compound, symmetry, system, method, remark, calculated band gap [eV], experiment
GaAl₂C, P6₃/mmc, -, HSE06, -, 0.0, -
tellurium-I, -, "(0001)-oriented surface, 4.0-Å-thick slab", HSEsol, -, 0.0, "bulk Te (P3121): band gap 0.33 eV (0 K, direct)"
ordered Mg₀.₅Cd₀.₅Se, P4̄m2, -, DD-r²SCANH, -, 3.1, -
Ba₃Sr₂Pt, Immm, -, HSE06, -, 0.0, -
Si₂GeN₄, P2₁/m, -, GLLB-SC, -, 5.8, -
BiSO, I4/mmm, "(1 0 0)-oriented surface, 7.8-Å-thick slab", HSE06, -, 1.7, -
Hf₂Rh₂In, P4/mbm, "(1 0 1)-oriented surface, 10.3-Å-thick slab", HSE06, -, 0.0, -
Ba₃In₄Ge₂, C2/m, "(0 1 0)-oriented surface, 7.1-Å-thick slab", HSE06, -, 0.0, -
WN2, P6422, "(10-11) surface, 7.9 Å film", HSE06, -, 1.3, -
YCo₄Sn₂Ge₄, I4̄2m, "(0 0 1)-oriented surface, 12.5-Å-thick slab", r2SCAN, -, 0.0, -
TiWB2, Pmc21, "(010) surface, 13.4 Å film", HISS, -, 0.0, -
Sr₂SbSnP, P2₁/m, -, HSE06, -, 0.9, -
nickel trifluoride, -, "(112̄0) slab, thickness: approx. 10 Å", PBEsol, -, 0.0, -
H2InPO5, P-1, -, WC, -, 3.5, -
Zr₃TaS₈, R3̄m, "two-dimensional structure, 1L", PBEsol, -, 0.0, -
BeCdSe₂, Pmc2₁, -, HSE06, -, 2.5, -
Ni₅SnSe₂, I4/mmm, "two-dimensional structure, 2-layer slab", HSE06, -, 0.0, -
ordered TiI₂.₅Br₀.₅, Amm2, -, r²SCAN-L, -, 0.3, -
TiMo, Pmmn, "(0 1 0)-oriented surface, 8.9-Å-thick slab", HSE06, -, 0.0, -
MgAg₂SiSSe₃, Cm, "(0 1 0)-oriented surface, 8.1-Å-thick slab", HSE06, -, 2.4, -
Ca₂PtAu, P2₁/m, "(0 1 0)-oriented surface, 8.8-Å-thick slab", HSE06, -, 0.0, -
ordered Hf₀.₂Ti₀.₈N, I4/mmm, "(1 1 0)-oriented surface, 6.4-Å-thick slab", TM, -, 0.0, -
V7W2Mo2, C2/m, "(001) surface, 17.1 Å film", PBEsol, -, 0.0, -
RaAg₂SnSe₄, I222, "(0 1 0)-oriented surface, 11.3-Å-thick slab", PBEsol, -, 1.0, -
V₂AlN, R3̄m, "(112̄0)-oriented surface, 7.1-Å-thick slab", r2SCAN, -, 0.0, -
La₂Rh₃Ge, P6₃/mmc, -, HISS, -, 0.0, -
Cs₂KMoCl₆, Fm3̄m, -, revTPSS, -, 1.8, -
La₂O, P4/mmm, "(1 1 0)-oriented surface, 12.8-Å-thick slab", PBEsol, -, 0.0, -
SrAu₂AgZn₂, P3̄m1, "(101̄0)-oriented surface, 7.7-Å-thick slab", HSE06, -, 0.0, -
beta-cobalt pyrophosphate, -, "(1 1 0)-oriented surface, 10.0-Å-thick slab", PBEsol, doubtful: two programs disagree under PBEsol, 0.1, -
ordered BaZnSi₀.₅Sn₀.₅, P6̄m2, -, HSE06, -, 0.0, -
ordered AlP₀.₆Sb₀.₄, Imm2, "(1 0 0)-oriented surface, 6.1-Å-thick slab", HISS, -, 0.9, -